Simulation summary

| Compound | Symmetry | Functional | Energy of mixing from KAuSe2 and KAuS2 in the P4/mbm structure [meV/atom] |
|---|---|---|---|
| KAuSeS | I4/m | HSE06 | 4.261 |